First-principles data

compound & case & method & remark & result \\
\hline
perovskite CaTiO3 with 1 Ga for Ti and 1 Ta for Ti in 8 formula units & lowest arrangement found, stress-free, space group P1, pseudocubic axes a ≤ b ≤ c, single domain at 0 K and fixed strain & LDA & the same calculation in r2SCAN+rVV10 missed its lab check; functionals disagree over twofold along one direction; the cell is polar, so this may be a frozen ferroelectric's response; r2SCAN+rVV10 overestimates undoped CaTiO3's permittivity & lowest principal value of the static dielectric constant κ 140; median eigenvalue of the static permittivity tensor εs 162; static dielectric constant εs (largest principal component) 206 \\
anatase TiO2 with 1 In for Ti and 1 Cl for O in 16 formula units & lowest arrangement found, stress-free, space group Pm, the ideal anatase cell's axes a ≤ b, single domain at 0 K and fixed strain & PBEsol & the same calculation in r2SCAN+rVV10 missed its lab check; the cell is polar, so this may be a frozen ferroelectric's response & lowest principal value of the static dielectric constant κ 26.6; median eigenvalue of the static permittivity tensor εs 62.9; static dielectric constant εs (largest principal component) 113 \\
perovskite CaTiO3 with 2 Na for Ca and 2 Nb for Ti in 8 formula units & one quasi-random cell, stress-free, space group P1, pseudocubic axes a ≤ b ≤ c, single domain at 0 K and fixed strain & LDA & the same calculation in r2SCAN+rVV10 missed its lab check; the perovskite cell's tilts and polarity may come from its cation order; the cell is polar, so this may be a frozen ferroelectric's response; r2SCAN+rVV10 overestimates undoped CaTiO3's permittivity & lowest principal value of the static dielectric constant κ 69.6; median eigenvalue of the static permittivity tensor εs 121; static dielectric constant εs (largest principal component) 158 \\
TiO2 in the rutile structure with Ti partially replaced by Mg and Sb (1 and 2, respectively, in 16 formula units) & lowest arrangement found, stress-free, space group Fmm2, the ideal rutile cell's axes a ≤ b, single domain at 0 K and fixed strain & LDA & the same calculation in r2SCAN+rVV10 missed its lab check; the rutile cell can't hold a distortion that may lower it; a very soft mode makes the permittivity uncertain along one axis; functionals disagree on whether it's polar; undoped rutile TiO2 comes out much too soft & lowest principal value of the static dielectric constant κ 476; median eigenvalue of the static permittivity tensor εs 530; static dielectric constant εs (largest principal component) 560 \\
perovskite SrZrO3:Sn (4 Sn_Zr per 8 f.u.) & one quasi-random cell, stress-free, space group P-1, pseudocubic axes a ≤ b ≤ c, single domain at 0 K and fixed strain & PBEsol & the same calculation in r2SCAN+rVV10 missed its lab check & lowest principal value of the static dielectric constant κ 21.8; median eigenvalue of the static permittivity tensor εs 24.3; static dielectric constant εs (largest principal component) 25.2 \\
perovskite SrHfO3 with 1 Ce for Hf in 8 formula units & stress-free, space group P-1, pseudocubic axes a ≤ b ≤ c, single domain at 0 K and fixed strain & LDA & the same calculation in r2SCAN+rVV10 missed its lab check & lowest principal value of the static dielectric constant κ 26.3; median eigenvalue of the static permittivity tensor εs 27.2; static dielectric constant εs (largest principal component) 33.9 \\
perovskite SrZrO3 with 1 Mg for Zr and 2 La for Sr in 8 formula units & lowest arrangement found, stress-free, space group P1, pseudocubic axes a ≤ b ≤ c, single domain at 0 K and fixed strain & r2SCAN+rVV10 with PBEsol's Born charges and ε∞ & this method missed its lab check; the cell is polar, so this may be a frozen ferroelectric's response & lowest principal value of the static dielectric constant κ 29.6; median eigenvalue of the static permittivity tensor εs 29.9; static dielectric constant εs (largest principal component) 34.7 \\
indium- and vanadium-doped TiO2 anatase (1 In and 1 V in place of titanium in 16 formula units) & lowest arrangement found, stress-free, space group P1, the ideal anatase cell's axes a ≤ b, single domain at 0 K and fixed strain & r2SCAN+rVV10 with PBEsol's Born charges and ε∞ & this method missed its lab check; the cell is polar, so this may be a frozen ferroelectric's response & lowest principal value of the static dielectric constant κ 27.3; median eigenvalue of the static permittivity tensor εs 48.7; static dielectric constant εs (largest principal component) 93.2 \\
perovskite SrZrO3:Hf (2 Hf_Zr per 8 f.u.) & one quasi-random cell, stress-free, space group P21/m, pseudocubic axes a ≤ b ≤ c, single domain at 0 K and fixed strain & LDA & the same calculation in r2SCAN+rVV10 missed its lab check & lowest principal value of the static dielectric constant κ 29.4; median eigenvalue of the static permittivity tensor εs 31.8; static dielectric constant εs (largest principal component) 33.3 \\
In/Ta-substituted SrZrO3 in the perovskite structure (1 Zr-site In and 1 Zr-site Ta per 8 f.u.) & lowest arrangement found, stress-free, space group P-1, pseudocubic axes a ≤ b ≤ c, single domain at 0 K and fixed strain & LDA & the same calculation in r2SCAN+rVV10 missed its lab check & lowest principal value of the static dielectric constant κ 28.9; median eigenvalue of the static permittivity tensor εs 32.9; static dielectric constant εs (largest principal component) 35.9 \\
perovskite BaTiO3 with 1 C for Ti in 8 formula units & stress-free, space group R3m, pseudocubic axes a ≤ b ≤ c, single domain at 0 K and fixed strain & LDA & the same calculation in r2SCAN+rVV10 missed its lab check; functionals give different forms of the perovskite cell; the cell is polar, so this may be a frozen ferroelectric's response & lowest principal value of the static dielectric constant κ 48.7; median eigenvalue of the static permittivity tensor εs 75.8; static dielectric constant εs (largest principal component) 75.8 \\
perovskite BaTiO3:Pb (1 Pb_Ba per 8 f.u.) & stress-free, space group R3m, pseudocubic axes a ≤ b ≤ c, single domain at 0 K and fixed strain & LDA & the same calculation in r2SCAN+rVV10 missed its lab check; the cell is polar, so this may be a frozen ferroelectric's response & lowest principal value of the static dielectric constant κ 57.0; median eigenvalue of the static permittivity tensor εs 138; static dielectric constant εs (largest principal component) 138 \\
perovskite SrZrO3 with 6 Hf for Zr in 8 formula units & one quasi-random cell, stress-free, space group P21/m, pseudocubic axes a ≤ b ≤ c, single domain at 0 K and fixed strain & LDA & the same calculation in r2SCAN+rVV10 missed its lab check & lowest principal value of the static dielectric constant κ 26.8; median eigenvalue of the static permittivity tensor εs 29.6; static dielectric constant εs (largest principal component) 30.6 \\
rock-salt MgO with 4 Ba for Mg in 16 formula units & one quasi-random cell, stress-free, space group P1, pseudocubic axes a ≤ b ≤ c, single domain at 0 K and fixed strain & LDA & the same calculation in r2SCAN+rVV10 missed its lab check; the rock-salt cell is probably only metastable; the rock-salt cell is partly reconstructed; r2SCAN+rVV10 misses the rise in permittivity seen in real (Be,Mg)O films & lowest principal value of the static dielectric constant κ 11.9; static dielectric constant εs (largest principal component) 15.7 \\
rock-salt MgO supercell with 6 of its 16 Mg atoms replaced by Be & one quasi-random cell, stress-free, space group P1, pseudocubic axes a ≤ b ≤ c, single domain at 0 K and fixed strain & LDA & the same calculation in r2SCAN+rVV10 missed its lab check; the rock-salt cell is probably only metastable; the rock-salt cell is far from its ideal form; r2SCAN+rVV10 misses the rise in permittivity seen in real (Be,Mg)O films & lowest principal value of the static dielectric constant κ 6.41; median eigenvalue of the static permittivity tensor εs 7.79 \\
(Al, F) co-substituted perovskite SrZrO3 (1 Al on Zr sites and 1 F on O sites per 8 formula units) & lowest arrangement found, stress-free, space group P1, pseudocubic axes a ≤ b ≤ c, single domain at 0 K and fixed strain & r2SCAN+rVV10 with PBEsol's Born charges and ε∞ & this method missed its lab check; the cell is polar, so this may be a frozen ferroelectric's response & lowest principal value of the static dielectric constant κ 27.2; median eigenvalue of the static permittivity tensor εs 29.4; static dielectric constant εs (largest principal component) 43.6 \\
BaTiO3 perovskite with 4 Ba→K and 4 Ti→Nb substitutions per 8 formula units & one quasi-random cell, stress-free, space group Cc, pseudocubic axes a ≤ b ≤ c, single domain at 0 K and fixed strain & PBEsol & the same calculation in r2SCAN+rVV10 missed its lab check; the cell is polar, so this may be a frozen ferroelectric's response & lowest principal value of the static dielectric constant κ 138; median eigenvalue of the static permittivity tensor εs 156; static dielectric constant εs (largest principal component) 161 \\
perovskite-phase SrHfO3 with 1 zinc substituted for hafnium and 1 oxygen vacancy for every 8 formula units & lowest arrangement found, stress-free, space group P1, pseudocubic axes a ≤ b ≤ c, single domain at 0 K and fixed strain & r2SCAN+rVV10 with PBEsol's Born charges and ε∞ & this method missed its lab check & lowest principal value of the static dielectric constant κ 21.6; median eigenvalue of the static permittivity tensor εs 25.5; static dielectric constant εs (largest principal component) 27.9 \\
BaTiO3 perovskite with 2 Ba→K and 2 Ti→Nb substitutions per 8 formula units & one quasi-random cell, stress-free, space group Cm, pseudocubic axes a ≤ b ≤ c, single domain at 0 K and fixed strain & LDA & the same calculation in r2SCAN+rVV10 missed its lab check; the cell is polar, so this may be a frozen ferroelectric's response & lowest principal value of the static dielectric constant κ 47.0; median eigenvalue of the static permittivity tensor εs 87.5; static dielectric constant εs (largest principal component) 123 \\